{"compound": "InSb₂S₄Cl", "space_group": "C2/m", "system": "(201̄) surface plane, terminated by a half layer of S, with Sb₂Cl beneath, from the bulk band edges", "method": "r2SCAN+rVV10", "E_vac − E_CBM [eV]": 4.1}
{"compound": "Cu₂InGaS₄", "space_group": "I4̄", "system": "In antisite on the Cu site, crystallographic site 2c, frac. coords. [0, 0.5, 0.25]", "method": "r2SCAN with HSE06 band edges", "number of singly occupied orbitals in the +2 charge state": 0.00, "number of singly occupied orbitals in the +1 charge state": 1, "number of singly occupied orbitals in the 0 charge state": 0.00}
{"compound": "Ag2CdSiSe3S", "space_group": "Cm", "method": "r2SCAN+rVV10 with HSE06 band edges", "p-type limit of E_F − E_V [eV]": 0.17, "n-type Fermi-level limit below the conduction band edge [eV]": 0.61}
{"compound": "ScZr₃N", "space_group": "Pm3̄m", "system": "(111) surface plane, terminated by a half layer of N, with ScZr₃ beneath", "method": "DFT (r2SCAN)", "γ_surf [J m⁻²]": 1.7}
{"compound": "magnesium orthosilicate (Mg₂SiO₄)", "space_group": "Cmc2₁", "system": "Mg antisite on the Si site", "method": "r2SCAN with HSE06 band edges", "remark": "further charges may be stable", "(-/2-) double acceptor level above the valence band [eV]": 2.17, "(-/2-) double acceptor level below the conduction band [eV]": 4.57}
{"compound": "Pr2AuP3", "space_group": "Pnma", "system": "(101) surface, ending in half a plane of P over P", "method": "DFT (r2SCAN)", "azimuthally averaged tensile surface stress [N/m]": 1.4}
{"compound": "stannite Cu₂ZnSiTe₄", "system": "vacancy on the Te sublattice", "method": "hybrid DFT (HSE06)", "(0/-) acceptor level above the valence band [eV]": 0.92, "(0/-) acceptor level below the conduction band [eV]": 0.22, "(-/2-) double acceptor level above the valence band [eV]": 1.00, "(-/2-) double acceptor level below the conduction band [eV]": 0.14}
{"compound": "C₂₈H₂₈CdCl₂N₈", "space_group": "P1̄", "system": "(100) surface plane, terminated by a half layer of H, with CH, CH (out of C₂H₃Cl), C (out of 3 C), H, C, CH, 2 C (out of 3 C), CH₂Cl (out of C₂H₃Cl), H, H, H, C₂N₂, a half layer of H and H beneath, from the bulk band edges", "method": "r2SCAN+rVV10", "E_vac − E_CBM [eV]": 1.5}